DFT results

Crystal	Space group	Case	experimental value	Functional	Remark	Result
tetragonal BaHfZn2	P4/mmm, no. 123	+2% strain along [110], no Poisson relaxation	-	PBEsol	-	mean nearest-neighbour distance 2.963 angstrom; shortest center-to-vertex distance in the Hf coordination polyhedron 2.804 angstrom; maximum distance from Hf to its first-shell neighbors 2.846 angstrom
trigonal Ag2PtF6	P-3m1, no. 164	-	-	r2SCAN	-	static dielectric constant 10.0
orthorhombic HgZnSTe	Pmm2, no. 25	-0.8% (001) biaxial strain	-	Stillinger-Weber (force field)	-	mean atomic volume 26.3 Å³ per atom
cubic NaI	Fm-3m, no. 225	-	electronic permittivity 2.91 (rock-salt, square of optical refractive index), refractive index 1.774 (cubic, at 589 nm)	LDA	-	⟨ε_∞⟩ 3.632; mean long-wavelength refractive index 1.906; n_e − n_o 0.000
K3NaLi4S4	P-43m	on the lattice of NaAg3Li4S4	-	HSE06	-	calculated E_g^dir 4.843 eV
rhombohedral LiAuF6	R-3, no. 148	(0001) in-plane biaxial strain of +1.6%, no out-of-plane cell relaxation	-	LDA	-	strain-induced change in total energy 1.919 meV/atom; average in-plane normal stress (+ tensile, − compressive) 1.756 GPa
hexagonal TiGa2	P6/mmm, no. 191	-	-	PET-OMat-S (machine-learned potential)	-	mean atomic volume 16.0 Å³ per atom
BaFe2S4	I4/m	-	-	LAK	-	calculated E_gap 0.00 eV
TiSi	Cmmm	-1.2% uniaxial strain along [001]	unstrained TiSi (Pnma): density 4.21 g/cm³ (X-ray)	PBEsol	-	cell length a 3.625 angstrom; lattice parameter b 4.148 angstrom; lattice parameter c 3.745 angstrom; mass density 4.480 g/cm^3; mean nearest-neighbour distance 2.606 angstrom; shortest center-to-vertex distance in the Si coordination polyhedron 2.606 angstrom
orthorhombic GeTeO4	Cmmm, no. 65	under an applied pressure of 20 GPa	-	PBEsol	-	volume change -8.169 %
monoclinic Ga2InBAs4	Pm, no. 6	-	-	PW91	doubtful: it includes the strain energy of another functional's geometry	E_f -0.06 eV atom⁻¹
monoclinic MnVAs2Br2	Pm, no. 6	-	-	revPBE	-	total magnetic moment per atom 0.67 μ_B/atom